Computed values

monoclinic V2Rh6Pt (C2/m) by r2SCAN → average partial charge on vanadium by Bader partitioning 1.29 e, average partial charge on rhodium by Bader partitioning -0.32 e, average partial charge on platinum by Bader partitioning -0.69 e
Pd5Cu2 (C2/c) by r2SCAN → average partial charge on palladium by Bader partitioning -0.11 e, average partial charge on copper by Bader partitioning 0.27 e
orthorhombic Ca3AlGe2 (Pnma) by r2SCAN → average partial charge on calcium by Bader partitioning 1.34 e, average partial charge on aluminum by Bader partitioning 0.71 e, average partial charge on germanium by Bader partitioning -2.36 e
Cs2LiPuI5 (Cmc21) by r2SCAN+U → average partial charge on cesium by Bader partitioning 0.83 e, average partial charge on lithium by Bader partitioning 0.90 e, average partial charge on plutonium by Bader partitioning 1.43 e, average partial charge on iodine by Bader partitioning -0.80 e
monoclinic CaAg2SiF8 (P2/m) by r2SCAN → average partial charge on silver by Bader partitioning 0.80 e, average partial charge on calcium by Bader partitioning 1.71 e, average partial charge on silicon by Bader partitioning 3.41 e, average partial charge on fluorine by Bader partitioning -0.84 e
monoclinic Ca2AgSi (P2_1/m) by r2SCAN → average partial charge on calcium by Bader partitioning 1.36 e, average partial charge on silver by Bader partitioning -1.16 e, average partial charge on silicon by Bader partitioning -1.57 e
orthorhombic La2IrGe3 (Pmm2) by r2SCAN → average partial charge on lanthanum by Bader partitioning 1.57 e, average partial charge on iridium by Bader partitioning -1.38 e, average partial charge on germanium by Bader partitioning -0.58 e
triclinic CuPd3O6 (P1) by r2SCAN+U → average partial charge on copper by Bader partitioning 1.21 e, average partial charge on palladium by Bader partitioning 1.33 e, average partial charge on oxygen by Bader partitioning -0.87 e
PtZnSi (Pnma) by r2SCAN → average partial charge on platinum by Bader partitioning -1.59 e, average partial charge on zinc by Bader partitioning 0.60 e, average partial charge on silicon by Bader partitioning 0.99 e
hexagonal W2Rh3Ir3 (P-6m2) by r2SCAN → average partial charge on tungsten by Bader partitioning 1.24 e, average partial charge on rhodium by Bader partitioning -0.28 e, average partial charge on iridium by Bader partitioning -0.55 e
monoclinic SrRh3P3 (C2/m) by r2SCAN → average partial charge on strontium by Bader partitioning 1.46 e, average partial charge on rhodium by Bader partitioning -0.26 e, average partial charge on phosphorus by Bader partitioning -0.23 e
Li6Sn4O11 (P-1) by r2SCAN → average partial charge on lithium by Bader partitioning 0.90 e, average partial charge on tin by Bader partitioning 2.53 e, average partial charge on oxygen by Bader partitioning -1.41 e